DFT results

GeP2 in No. 205
functional: HSE06 hybrid DFT
remark: without LO-TO splitting
maximum zone-center phonon frequency (no LO-TO splitting): 496 cm-1

TiPtCu4 in F-43m
functional: PET-OMat-S (machine-learned potential)
volume per atom: 13.0 Å3/atom

TiCrSe2 in No. 162
functional: r2SCAN meta-GGA
remark: doubtful: the cell and its end members may not have kept one structure
TiSe–CrSe mixing energy (P63/mmc endmembers as reference): 2.943 meV/atom

filled β-cristobalite-type CsTaN2 in Fd-3m
functional: PET-OMat-S (machine-learned potential)
remark: without LO-TO splitting
maximum zone-center phonon frequency (no LO-TO splitting): 1097 cm-1

Mn in No. 166, at 5 gigapascals
functional: HSE06 hybrid DFT
remark: doubtful: the cells may differ in a second way, such as a distortion that only some of them made, so their differences needn't come from the stated change
softest optical mode frequency at q = 0 (negative if unstable): 18.37 cm-1

Sc3AlSi2 in No. 71
functional: DFT-LDA
ΔH_f: -0.76 eV per atom

NaLiBaSnO4 in No. 82
functional: r²SCAN+D3(BJ)
ΔH_f: -2.20 eV per atom

MnCo3 in Pm-3m
functional: MEAM (force field)
softest optical mode frequency at q = 0 (negative if unstable): 182.2 cm-1

BaZnSnSi2 in No. 119, lattice parameters set to BaZnAlSi2 values
functional: DFT-LDA
mean density of states in a window of roughly ±0.2 eV centred on E_F: 0.493 states/eV per atom

Hf3InN in No. 221
functional: MACE-MPA-0 (machine-learned potential)
softest optical mode frequency at q = 0 (negative if unstable): 81.71 cm-1

CaLa2Te3 in No. 164, sheared by +3.6% between the [0001] and [1-100] axes
functional: HSE06 hybrid DFT
remark: without LO-TO splitting
maximum zone-center phonon frequency (no LO-TO splitting): 188 cm-1

InAlTe2 in No. 166
functional: r2SCAN meta-GGA
ΔH_f: -0.35 eV per atom

V2PtS4Se2 in No. 12
functional: r2SCAN meta-GGA
remark: doubtful: it includes the strain energy of another functional's geometry
ΔH_f: -0.79 eV per atom

YScCuAg in F-43m
functional: optB88-vdW
mean density of states in a window of roughly ±0.2 eV centred on E_F: 0.691 states/eV per atom
average band velocity magnitude at E_F: 4.396 10⁵ m/s

Na2MoO2S2 in No. 15
functional: r2SCAN meta-GGA
calculated band gap: 2.21 eV

Ti2AuC in No. 166
functional: r2SCAN meta-GGA
mean density of states in a window of roughly ±0.2 eV centred on E_F: 0.772 states/eV per atom
average band velocity magnitude at E_F: 2.525 10⁵ m/s
direction-averaged Drude plasma frequency: 3.711 eV
intraband plasma energy for polarisation parallel to the basal plane: 4.129 eV
ω_p ∥ c: 2.686 eV
ρ × λ (directional average): 12.75 10⁻¹⁶ Ω m²

Pt5Cu in Cmmm
functional: r²SCAN+SOC
calculated band gap: 0.00 eV

MgZn4Se2Te3 in No. 160, -2% uniaxial deformation along [1-100]
functional: HSE06 hybrid DFT
remark: without LO-TO splitting
maximum zone-center phonon frequency (no LO-TO splitting): 305 cm-1

NaLiBe2Sb2 in No. 164
functional: HSE06 hybrid DFT
calculated lowest direct bandgap: 2.112 eV

HgZn3Te4 in No. 160
functional: HSE06 hybrid DFT
softest optical mode frequency at q = 0 (negative if unstable): 25.22 cm-1

Pt2Ge2TeS in No. 4
functional: r²SCAN+SOC
volume per atom: 19.1 Å3/atom

Ta2NbAsB2 in Amm2
functional: r2SCAN meta-GGA
density: 10.58 g/cm³
avg. NN distance r_NN: 2.383 angstrom
lattice parameter a: 3.174 angstrom
cell parameter along the b axis: 9.899 angstrom
c: 5.510 angstrom
average nearest-neighbor distance at the 6-coordinate B site: 2.387 angstrom

Ag2ZnSnTe4 in I-42m
functional: MS-PBEl
ΔH_f: -0.21 eV per atom

NbTaCo in No. 74
functional: DFT (PBEsol)
mean density of states in a window of roughly ±0.2 eV centred on E_F: 1.243 states/eV per atom
Hill-averaged shear modulus G_H: 75.76 GPa
Hill Young's modulus E_H: 203.7 GPa
polycrystalline Poisson's ratio ν (Hill average): 0.345
v_L (polycrystal): 5.155 km s⁻¹
transverse sound velocity v_t of the polycrystalline aggregate: 2.510 km s⁻¹